GaN, H$_{\mathrm{i}}$–Mn$_{\mathrm{Ga}}$ pair, charge +1, spin 2, about Cs symmetry, nucleus: Mn with 4 N at 1.89 to 2.43 Å, 1 H at 1.94 Å and 2 Ga at 2.72 Å, part of the defect and with the most spin by r2SCAN on HSE06 geometries (remark: not checked against measurements) → quadrupole coupling eQVzz/h of ⁵⁵Mn -80.0 MHz